* CaYB4C4 in P4/m, tetragonal: DFT-PBEsol theoretical density 3.60 g/cc, total density of states (TDOS) at EF 0.10 per eV per atom
* NaTmTi2O6 in Pmn21: r²SCAN+rVV10 theoretical density 5.96 g/cc, energy above the convex hull of competing phases -3 meV atom⁻¹